First-principles data

Calculations on a Ni interstitial in HfN2Zn (P3m1) with r²SCAN yield a binding energy for single-Ni insertion of -1.62 eV, a ΔV_rel(Ni_i) of 5.2 Å^3 and a difference in total cell magnetic moment (with minus without one interstitial Ni atom) of 0.00 μB.
With r²SCAN, we obtain for Fe7Rh (Im-3m) a net magnetization of 2.51 Bohr magnetons per atom.
With r²SCAN, we obtain for a neutral Mg-site vacancy in Ge2Mg6Si (Immm) a vacancy-induced change in total magnetic moment of 0.00 μB.
With r²SCAN, we obtain for CsNa2PS4 (I-42m) a ρ_calc of 2.57 g cm⁻³, an energy relative to the most stable decomposition products of 17 meV per atom and a cohesive energy per atom of 3.35 eV/atom.